Within vdW-DF2, BiPd [Pmma, no. 51] is found to have a density of states N(E) averaged over approximately E_F ± 0.2 eV of 0.549 states/eV per atom.

Within LDA, FeIrNiV [Pmmm, no. 47] (-0.5% biaxial strain in the (001) plane) (remark: doubtful) is found to have a density of states N(E) averaged over approximately E_F ± 0.2 eV of 0.714 states/eV per atom, a mean carrier speed at the Fermi energy of 3.002 10⁵ m/s, a spin polarisation of the electronic states near the Fermi level of -27.18 % and a largest local spin magnetic moment μ_spin of 1.771 μ_B.

Cu3NiPd [C2/c, no. 15] (on the lattice of PdAuCu3) was studied in HSE12, where its density of states N(E) averaged over approximately E_F ± 0.2 eV equals 0.268 states/eV per atom.

Within LDA, AgPd2Sn4 [R-3m] (on the lattice of AgCu2Sn4) (remark: doubtful) is found to have a density of states N(E) averaged over approximately E_F ± 0.2 eV of 0.329 states/eV per atom.

Within r2SCAN, Ir3Mg2Ta [P4/mmm, no. 123] (at 5 GPa) is found to have a density of states N(E) averaged over approximately E_F ± 0.2 eV of 0.325 states/eV per atom, a C11 of 218.8 GPa, a C12 of 235.0 GPa, a C13 of 143.8 GPa, a C33 of 319.3 GPa and a C44 of 105.1 GPa.

Within LDA (VWN), Ru2PtNiAl4 [P4mm] is found to have a density of states N(E) averaged over approximately E_F ± 0.2 eV of 0.429 states/eV per atom.

AlGa2N2Sb [P3m1, no. 156] was studied in LDA (VWN), where its density of states N(E) averaged over approximately E_F ± 0.2 eV equals 0.190 states/eV per atom.

Within PBEsol, Ni2CuSn [Fm-3m] (+1.5% uniaxial strain along [001], other dimensions held) is found to have a density of states N(E) averaged over approximately E_F ± 0.2 eV of 0.549 states/eV per atom, a mean carrier speed at the Fermi energy of 6.126 10⁵ m/s, an elastic strain energy of 1.432 meV atom⁻¹ and a uniaxial stress σ (positive in tension) of 2.457 GPa.

MoNb6Au [Amm2] was studied in MS-PBEl, where its density of states N(E) averaged over approximately E_F ± 0.2 eV equals 0.819 states/eV per atom.

Within AM05, AgAu2In2Pd3 [R3m, no. 160] is found to have a density of states N(E) averaged over approximately E_F ± 0.2 eV of 0.361 states/eV per atom.

B2Pt3Y [P6/mmm, no. 191] was studied in PBEsol, where its density of states N(E) averaged over approximately E_F ± 0.2 eV equals 0.585 states/eV per atom, its G_VRH equals 97.73 GPa, its isotropic Young's modulus in the Voigt–Reuss–Hill (VRH) scheme equals 256.7 GPa, its C11 equals 365.2 GPa, its C12 equals 167.0 GPa and its C13 equals 162.7 GPa.

Mn3Sb [Cmcm] was studied in r2SCAN, where its density of states N(E) averaged over approximately E_F ± 0.2 eV equals 0.560 states/eV per atom, its spin polarisation of the electronic states near the Fermi level equals -23.01 % and its largest local spin magnetic moment μ_spin equals 4.142 μ_B.

Within HSE06, Sc8Si [I4/mmm, no. 139] (on the lattice of Hf8Si) is found to have a density of states N(E) averaged over approximately E_F ± 0.2 eV of 1.225 states/eV per atom.

Au3Cr2Cu [P4/mmm, no. 123] was studied in r2SCAN (remark: not the ground state), where its density of states N(E) averaged over approximately E_F ± 0.2 eV equals 0.482 states/eV per atom, its spin polarisation of the electronic states near the Fermi level equals 26.64 % and its largest local spin magnetic moment μ_spin equals 3.835 μ_B.

GeRh2SiSr2 [P4mm, no. 99] was studied in PBEsol, where its density of states N(E) averaged over approximately E_F ± 0.2 eV equals 0.528 states/eV per atom.

FeGeReRh [F-43m, no. 216] was studied in PBEsol, where its density of states N(E) averaged over approximately E_F ± 0.2 eV equals 1.030 states/eV per atom, its mean carrier speed at the Fermi energy equals 2.695 10⁵ m/s, its spin polarisation of the electronic states near the Fermi level equals 5.24 % and its largest local spin magnetic moment μ_spin equals 1.970 μ_B.

Within AM05, BLaPd3 [Pm-3m, no. 221] is found to have a density of states N(E) averaged over approximately E_F ± 0.2 eV of 0.858 states/eV per atom.

Within r2SCAN, KNi2P2Sb2 [Immm, no. 71] (+4.5% shear strain between [010] and [001]) is found to have a density of states N(E) averaged over approximately E_F ± 0.2 eV of 0.399 states/eV per atom, an elastic strain energy of 2.856 meV atom⁻¹ and a tangential stress of 0.847 GPa.

NbTa5 [P-3m1, no. 164] (+0.75% uniaxial strain along [0001]) was studied in vdW-DF3-opt1, where its density of states N(E) averaged over approximately E_F ± 0.2 eV equals 1.326 states/eV per atom.

Cu3NiRu5 [Imm2, no. 44] (+1% biaxial strain in the (001) plane) was studied in r2SCAN, where its density of states N(E) averaged over approximately E_F ± 0.2 eV equals 0.947 states/eV per atom, its elastic strain energy equals 3.167 meV atom⁻¹ and its mean biaxial stress (tension positive) equals 4.072 GPa.

Nb4Al3 [I4/mmm] was studied in r2SCAN, where its density of states N(E) averaged over approximately E_F ± 0.2 eV equals 0.853 states/eV per atom.

Pt8Rh [I4/mmm, no. 139] (+1.5% uniaxial strain along [001]) was studied in vdW-DF-cx, where its density of states N(E) averaged over approximately E_F ± 0.2 eV equals 1.916 states/eV per atom.

C4V5Zr [P3m1, no. 156] (on the lattice of ZrTi5C4) was studied in r2SCAN (remark: doubtful: a control may not isolate what it is meant to, or may not be quite as described), where its density of states N(E) averaged over approximately E_F ± 0.2 eV equals 0.662 states/eV per atom.

Within r2SCAN, Al2Co2FePtTi2 [P-4m2, no. 115] is found to have a density of states N(E) averaged over approximately E_F ± 0.2 eV of 0.331 states/eV per atom, a spin polarisation of the electronic states near the Fermi level of 97.46 % and a largest local spin magnetic moment μ_spin of 1.198 μ_B.